With r²SCAN+rVV10, we obtain for a nanosheet of germanium monoselenide (both in-plane lattice constants changed by +1.5%) an E_vac − E_CBM of 3.4 eV.

Calculations on a sheet of Ti2Se3S (+3% biaxial strain in its plane) with PBE+rVV10L yield an E_vac − E_CBM of 5.7 eV.